C28H14O6 in P21/c (at 2 GPa) was studied in r2SCAN meta-GGA, where its electron band mass equals 2.06 m0. Within GLLB-SC, monoclinic C$_3$H$_9$ClSi in No. 11 (at 4 GPa) is found to have an electron band mass of 1.11 m0. cubic AuIF$_6$ in No. 225 was studied in DFT (PBEsol), where its electron band mass equals 0.55 m0. Within PBEsol+D3(BJ), trigonal silicon diselenide in No. 164 (+0.75% equibiaxial strain in (0001)) is found to have an electron band mass of 0.33 m0. HfO2 in P42/nmc was studied in GLLB-SC, where its electron band mass equals 0.98 m0. Within r2SCAN meta-GGA, a sheet of Sn3S4Se2 (+0.75% biaxial strain in its plane) (remark: doubtful) is found to have an electron band mass of 0.36 m0. Cs3 F6 Tb1 in Fm3̄m, cubic was studied in HSE06 hybrid DFT, where its electron band mass equals 0.47 m0. tetragonal ScAsS$_4$ in No. 82 was studied in DFT (PBEsol), where its electron band mass equals 1.95 m0. Within r2SCAN+D4, C8H6Se2 in P21/c is found to have an electron band mass of 2.33 m0. Within r2SCAN meta-GGA, tetragonal lutetium niobate in No. 141 is found to have an electron band mass of 1.03 m0. monoclinic rubidium lead iodide (Rb$_2$PbI$_4$) in No. 12 was studied in r2SCAN meta-GGA, where its electron band mass equals 0.54 m0. Within rev-vdW-DF2, rhombohedral ordered Hf$_{0.75}$Zr$_{0.25}$S$_2$ in No. 166 (+3.6% [1-100] uniaxial strain, lateral dimensions fixed) is found to have an electron band mass of 0.49 m0. trigonal cesium cadmium bismuth bromide (CsCdBiBr$_6$) in No. 149 was studied in DFT-LDA, where its electron band mass equals 0.88 m0. Within TASK, orthorhombic gallium tantalate in No. 65 is found to have an electron band mass of 0.71 m0. orthorhombic potassium hydrosulfide in No. 25 was studied in rSCAN, where its electron band mass equals 0.48 m0. trigonal RaSb$_2$O$_6$ in No. 162 was studied in HSE06 hybrid DFT, where its electron band mass equals 0.38 m0. triclinic C$_{10}$H$_6$S$_2$ in No. 2 (at 1 GPa) was studied in r2SCAN+D3(BJ), where its electron band mass equals 1.32 m0. monoclinic Hf$_2$Te$_3$SeCl$_4$ in No. 8 was studied in r2SCAN+D3(BJ), where its electron band mass equals 0.32 m0. Hg4P6N12O in I-43m was studied in BEEF-vdW, where its electron band mass equals 0.77 m0. orthorhombic BaAg$_2$SiO$_3$Se in No. 35 (-2% equibiaxial strain in (100)) was studied in HSE06 hybrid DFT, where its electron band mass equals 0.34 m0. orthorhombic C$_2$H$_4$S$_2$ in No. 33 was studied in r2SCAN-L, where its electron band mass equals 2.70 m0. Within mTASK, orthorhombic tin monoxide in No. 31 is found to have an electron band mass of 0.36 m0. Within DFT (PBEsol), CdIn4P4Se in R3m is found to have an electron band mass of 0.04 m0. GaAl4P4As in R3m (+2.4% shear strain between [0001] and [11-20]) was studied in DFT-LDA, where its electron band mass equals 0.33 m0.